## TaCu2Al [Cmmm]
HSEsol+SOC results
density of states within about 0.4 eV of the Fermi level: 0.387 states/eV per atom

## SrNi4O8 [R-3m]
PBEsol results
density of states within about 0.4 eV of the Fermi level: 0.647 states/eV per atom
spin polarisation near the Fermi level: 45.32 %
largest spin moment on one atom: 0.994 μB